Calculations on Ga2OSc2Y2 (I4/mmm) with r2SCAN yield an optical reflectivity R at 450 nm of 39 %, an optical reflectivity R at 550 nm of 50 %, an optical reflectivity R at 633 nm of 50 % and an optical reflectivity R at 650 nm of 50 %.

With r2SCAN, we obtain for La2Pt4GaGe3 (P-4m2) an optical reflectivity R at 450 nm of 44 %, an optical reflectivity R at 550 nm of 41 %, an optical reflectivity R at 633 nm of 52 % and an optical reflectivity R at 650 nm of 53 %.

With r2SCAN, we obtain for Ge2HfZr (R-3m) an optical reflectivity R at 450 nm of 46 %, an optical reflectivity R at 550 nm of 51 %, an optical reflectivity R at 633 nm of 50 % and an optical reflectivity R at 650 nm of 51 %.

With r2SCAN, we obtain for PtSi2SnSr (I4mm) an optical reflectivity R at 450 nm of 50 %, an optical reflectivity R at 550 nm of 48 %, an optical reflectivity R at 633 nm of 51 % and an optical reflectivity R at 650 nm of 51 %.

Calculations on CaP2Rh5 (Immm) with r2SCAN yield an optical reflectivity R at 450 nm of 55 %, an optical reflectivity R at 550 nm of 55 %, an optical reflectivity R at 633 nm of 59 % and an optical reflectivity R at 650 nm of 60 %.

Calculations on MnPtRuV (Pmmm) with r2SCAN yield an optical reflectivity R at 450 nm of 66 %, an optical reflectivity R at 550 nm of 60 %, an optical reflectivity R at 633 nm of 59 % and an optical reflectivity R at 650 nm of 59 %.

Calculations on AlGaZnZr (Pmmm) with r2SCAN yield an optical reflectivity R at 450 nm of 55 %, an optical reflectivity R at 550 nm of 52 %, an optical reflectivity R at 633 nm of 48 % and an optical reflectivity R at 650 nm of 47 %.

With r2SCAN, we obtain for Au8In3La3 (Immm) an optical reflectivity R at 450 nm of 49 %, an optical reflectivity R at 550 nm of 61 %, an optical reflectivity R at 633 nm of 67 % and an optical reflectivity R at 650 nm of 67 %.

With r2SCAN, we obtain for GaLa2Zn (P4/mmm) an optical reflectivity R at 450 nm of 61 %, an optical reflectivity R at 550 nm of 62 %, an optical reflectivity R at 633 nm of 60 % and an optical reflectivity R at 650 nm of 60 %.

Calculations on Ag4GaMg3 (Immm) with r2SCAN yield an optical reflectivity R at 450 nm of 76 %, an optical reflectivity R at 550 nm of 76 %, an optical reflectivity R at 633 nm of 77 % and an optical reflectivity R at 650 nm of 77 %.

Calculations on La4AgAu3 (Pmm2) with r2SCAN yield an optical reflectivity R at 450 nm of 42 %, an optical reflectivity R at 550 nm of 58 %, an optical reflectivity R at 633 nm of 65 % and an optical reflectivity R at 650 nm of 65 %.

Calculations on RuAl8 (I4/mmm) with r2SCAN yield an optical reflectivity R at 450 nm of 65 %, an optical reflectivity R at 550 nm of 67 %, an optical reflectivity R at 633 nm of 71 % and an optical reflectivity R at 650 nm of 71 %.